* (010) orthorhombic BrIPb surface (space group Pnma, no. 62), 11.2 Å thin film: HSE06 computed band gap 3.43 eV
* tetragonal Ca-Ag-Zn-Al compound Ca$_2$Ag$_4$ZnAl$_3$ (space group P-4m2, no. 115), neutral O interstitial, pure-element reservoirs, 30-atom supercell: SevenNet-l3i5 (machine-learned potential) formation energy -3.48 eV